{"formula": "cubic Sn4GeC3", "sg": "P-43m, no. 215", "case": "Ga on the Sn site, 12.5% Ga doping", "xc": "DFT (PBE)", "lattice parameter a [Å]": 5.327, "average distance from the impurity site to the 4 nearest atoms [Å]": 2.214, "relative change in mean atomic volume [%]": -3.008}